Simulation summary

formula  space group  method  result
Na2ErYS4  P2/m  r2SCAN  electron density-of-states effective mass 1.1 m₀; effective density of states in the conduction band at room temperature 3e+19 cm⁻³; energy separation to the next conduction band 0.02 eV; hole eff. mass 1.0 m₀; hole DOS mass m_dh 2.0 m₀; valence band effective density of states N_v at room temperature 7.1e+19 cm⁻³
ZrV3B4  #25  r2SCAN  cell volume per atom 10 A^3/atom
La2Y3ScTe6  #12  r2SCAN+rVV10  electronic density of states N(E_F) with SO coupling 0.65 per eV per atom
RbK3In2Br6  #12  r2SCAN+rVV10  In NQCC (absolute value) 7.99 MHz; max. NQR freq. (In) 1.33 MHz